formula  functional  remark  result
P21/c Ag2SiS3(001) on I-42m Zr3GeO8(101)  r2SCAN+rVV10 with HSE06 band edges  -  valence band discontinuity ΔEv (positive if higher in Ag2SiS3) 2.02 eV; conduction band discontinuity ΔEc (positive if higher in Ag2SiS3) -1.19 eV
P-4m2 AlInP2(100) [zincblende (110)] on I-42d AgInS2(110)  HSE06 hybrid DFT  not checked against measurements  valence band discontinuity ΔEv (positive if higher in AlInP2) 0.41 eV; conduction band discontinuity ΔEc (positive if higher in AlInP2) 1.14 eV
Si(100) [Fd-3m] deposited on La2SiO5(10-1) [P21/c]  r2SCAN+rVV10 with HSE06 band edges  -  valence band discontinuity ΔEv (positive if higher in Si) 3.45 eV; conduction band discontinuity ΔEc (positive if higher in Si) -1.68 eV
MnF2(100) [P42/mnm] deposited on Ba2ZrS4(001) [I4/mmm]  r2SCAN+rVV10 with HSE06 band edges  -  valence band discontinuity ΔEv (positive if higher in MnF2) -0.89 eV; conduction band discontinuity ΔEc (positive if higher in MnF2) 2.57 eV